Computed values

Task: estimate the r²SCAN + SOC result for holes in SiAsSe (space group Pnna).
Answer: thermopower at 900 K for a doping level of 1e+18 cm⁻³ 765 uV/K, thermopower at 900 K for a doping level of 1e+19 cm⁻³ 567 uV/K, thermopower at 900 K for a doping level of 1e+20 cm⁻³ 368 uV/K and thermopower at 900 K for a doping level of 1e+21 cm⁻³ 172 uV/K

Q: What does r²SCAN + SOC give for holes in trigonal Ge2Sb2S5 (space group No. 164) (remark: The undoped crystal's own electrons and holes change the coefficient by 10 μV/K or more up to 10²⁰ per cm³ at 300 K, up to 10²⁰ at 600 K and up to 10²¹ at 900 K, and the second set's often at heavier doping and lower temperature too. Those values, of which some even have their sign reversed, hang on the overlap, and on giving electrons and holes the same relaxation time. r2SCAN can close a real gap. HSE06 gives these bands a gap of 0.07 eV)?
A: The thermopower at 900 K for a doping level of 1e+18 cm⁻³ is -52 uV/K, the thermopower at 900 K for a doping level of 1e+19 cm⁻³ is -51 uV/K, the thermopower at 900 K for a doping level of 1e+20 cm⁻³ is -37 uV/K and the thermopower at 900 K for a doping level of 1e+21 cm⁻³ is 49 uV/K.

Q: What does r²SCAN + SOC give for holes in tetragonal ordered Mg0.9375Zn0.0625O (space group No. 123)?
A: The thermopower at 900 K for a doping level of 1e+18 cm⁻³ is 790 uV/K, the thermopower at 900 K for a doping level of 1e+19 cm⁻³ is 592 uV/K, the thermopower at 900 K for a doping level of 1e+20 cm⁻³ is 394 uV/K and the thermopower at 900 K for a doping level of 1e+21 cm⁻³ is 206 uV/K.

Task: estimate the r²SCAN + SOC result for holes in HgBeTe2 (space group Cm) (remark: The undoped crystal's own electrons and holes change the coefficient by 10 μV/K or more up to 10¹⁸ per cm³ at 900 K, and the second set's often at heavier doping and lower temperature too. Those values hang on the gap, and on giving electrons and holes the same relaxation time. r2SCAN usually makes a gap too narrow. HSE06 gives these bands a gap of 1.37 eV).
Answer: thermopower at 900 K for a doping level of 1e+18 cm⁻³ 533 uV/K, thermopower at 900 K for a doping level of 1e+19 cm⁻³ 364 uV/K, thermopower at 900 K for a doping level of 1e+20 cm⁻³ 195 uV/K and thermopower at 900 K for a doping level of 1e+21 cm⁻³ 79 uV/K

Task: estimate the HSE06 + SOC result for holes in trigonal CaSr2Se3 (space group No. 164).
Answer: thermopower at 900 K for a doping level of 1e+18 cm⁻³ 635 uV/K, thermopower at 900 K for a doping level of 1e+19 cm⁻³ 438 uV/K, thermopower at 900 K for a doping level of 1e+20 cm⁻³ 245 uV/K and thermopower at 900 K for a doping level of 1e+21 cm⁻³ 91 uV/K

Q: What does HSE06 + SOC give for holes in SnGeTe2 (space group Pm)?
A: The thermopower at 900 K for a doping level of 1e+19 cm⁻³ is 239 uV/K, the thermopower at 900 K for a doping level of 1e+20 cm⁻³ is 219 uV/K and the thermopower at 900 K for a doping level of 1e+21 cm⁻³ is 86 uV/K.

Task: estimate the HSE06 + SOC result for holes in monoclinic BaN6 (space group No. 11).
Answer: thermopower at 900 K for a doping level of 1e+18 cm⁻³ 841 uV/K, thermopower at 900 K for a doping level of 1e+19 cm⁻³ 643 uV/K, thermopower at 900 K for a doping level of 1e+20 cm⁻³ 445 uV/K and thermopower at 900 K for a doping level of 1e+21 cm⁻³ 251 uV/K

Task: estimate the r²SCAN + SOC result for holes in trigonal Zn2YbAs2 (space group No. 164) (remark: The undoped crystal's own electrons and holes change the coefficient by 10 μV/K or more up to 10²¹ per cm³ at 300 K, up to 10²¹ at 600 K and up to 10²¹ at 900 K, and the second set's often at heavier doping and lower temperature too. Those values, of which some even have their sign reversed, hang on the overlap, and on giving electrons and holes the same relaxation time. r2SCAN can close a real gap. HSE06 gives these bands a gap of 0.55 eV; The holes are so heavy that they may hop rather than move in bands, which the calculation assumes).
Answer: thermopower at 900 K for a doping level of 1e+18 cm⁻³ -82 uV/K, thermopower at 900 K for a doping level of 1e+19 cm⁻³ -82 uV/K, thermopower at 900 K for a doping level of 1e+20 cm⁻³ -83 uV/K and thermopower at 900 K for a doping level of 1e+21 cm⁻³ -90 uV/K

Task: estimate the r²SCAN + SOC result for holes in monoclinic Sc2S3 (space group No. 12).
Answer: thermopower at 900 K for a doping level of 1e+18 cm⁻³ 682 uV/K, thermopower at 900 K for a doping level of 1e+19 cm⁻³ 490 uV/K, thermopower at 900 K for a doping level of 1e+20 cm⁻³ 297 uV/K and thermopower at 900 K for a doping level of 1e+21 cm⁻³ 133 uV/K

Q: What does r²SCAN + SOC give for conduction electrons in orthorhombic AuLaBaTe2Se (space group No. 63) (remark: The undoped crystal's own electrons and holes change the coefficient by 10 μV/K or more up to 10¹⁸ per cm³ at 900 K, and the second set's often at heavier doping and lower temperature too. Those values hang on the gap, and on giving electrons and holes the same relaxation time. r2SCAN usually makes a gap too narrow. HSE06 gives these bands a gap of 1.31 eV)?
A: The thermopower at 900 K for a doping level of 1e+18 cm⁻³ is -621 uV/K, the thermopower at 900 K for a doping level of 1e+19 cm⁻³ is -434 uV/K, the thermopower at 900 K for a doping level of 1e+20 cm⁻³ is -244 uV/K and the thermopower at 900 K for a doping level of 1e+21 cm⁻³ is -92 uV/K.

Task: estimate the HSE06 + SOC result for conduction electrons in orthorhombic IrSbSe (space group No. 29).
Answer: thermopower at 900 K for a doping level of 1e+18 cm⁻³ -610 uV/K, thermopower at 900 K for a doping level of 1e+19 cm⁻³ -414 uV/K, thermopower at 900 K for a doping level of 1e+20 cm⁻³ -233 uV/K and thermopower at 900 K for a doping level of 1e+21 cm⁻³ -128 uV/K

Task: estimate the r²SCAN + SOC result for holes in triclinic FeSi4P4 (space group No. 1) (remark: The undoped crystal's own electrons and holes change the coefficient by 10 μV/K or more up to 10¹⁸ per cm³ at 900 K, and the second set's often at heavier doping and lower temperature too. Those values hang on the gap, and on giving electrons and holes the same relaxation time. r2SCAN usually makes a gap too narrow. HSE06 gives these bands a gap of 1.76 eV).
Answer: thermopower at 900 K for a doping level of 1e+18 cm⁻³ 650 uV/K, thermopower at 900 K for a doping level of 1e+19 cm⁻³ 637 uV/K, thermopower at 900 K for a doping level of 1e+20 cm⁻³ 441 uV/K and thermopower at 900 K for a doping level of 1e+21 cm⁻³ 246 uV/K

Task: estimate the r²SCAN + SOC result for conduction electrons in tetragonal AlAgGeO4 (space group No. 82).
Answer: thermopower at 900 K for a doping level of 1e+18 cm⁻³ -521 uV/K, thermopower at 900 K for a doping level of 1e+19 cm⁻³ -325 uV/K and thermopower at 900 K for a doping level of 1e+20 cm⁻³ -146 uV/K

Q: What does HSE06 + SOC give for conduction electrons in monoclinic Ba2Ta6O21Te2 (space group No. 12)?
A: The thermopower at 900 K for a doping level of 1e+18 cm⁻³ is -749 uV/K, the thermopower at 900 K for a doping level of 1e+19 cm⁻³ is -551 uV/K, the thermopower at 900 K for a doping level of 1e+20 cm⁻³ is -355 uV/K and the thermopower at 900 K for a doping level of 1e+21 cm⁻³ is -168 uV/K.

Task: estimate the HSE06 + SOC result for holes in Zn2TeSe (space group I-42d).
Answer: thermopower at 900 K for a doping level of 1e+18 cm⁻³ 640 uV/K, thermopower at 900 K for a doping level of 1e+19 cm⁻³ 443 uV/K, thermopower at 900 K for a doping level of 1e+20 cm⁻³ 252 uV/K and thermopower at 900 K for a doping level of 1e+21 cm⁻³ 102 uV/K

Q: What does HSE06 + SOC give for holes in cubic Sr6GeO8 (space group No. 225)?
A: The thermopower at 900 K for a doping level of 1e+18 cm⁻³ is 808 uV/K, the thermopower at 900 K for a doping level of 1e+19 cm⁻³ is 610 uV/K, the thermopower at 900 K for a doping level of 1e+20 cm⁻³ is 412 uV/K and the thermopower at 900 K for a doping level of 1e+21 cm⁻³ is 214 uV/K.